Calculated properties

tetragonal scandium copper phosphide (ScCuP₂) in No. 129, (100) surface, 7.2 Å thick / PBE / DOS within ~0.2 eV of EF: 0.343 states/eV per atom